Computed values

Q: What does rVV10 give for ZrSn$_{2}$S$_{3}$Se$_{3}$ [P3m1] (+1.5% strain along the [11$\bar{2}$0] axis, no transverse cell relaxation)?
A: The strain energy per atom is 1.837 meV atom⁻¹ and the applied uniaxial stress (σ > 0 for tension) is 1.536 GPa.

Task: estimate the DFT (r2SCAN) result for BaCaF$_{4}$ [I4$_{1}$/amd] (lattice fixed to that of SrCaF$_{4}$).
Answer: lowest zone-center optical phonon frequency (negative if imaginary) 116.7 cm^-1